First-principles data

1. InGaZnO4 (IGZO) (space group P2/m), tin–oxygen complex (Sn_Ga–O_i), row-ordered Ga/Zn, charge state -1, Cs symmetry: r2SCAN (remark: further local modes may be missing) average distance between the defect O atom and 2 neighboring Zn atoms 1.864 Å, net integrated spin magnetization 0 μB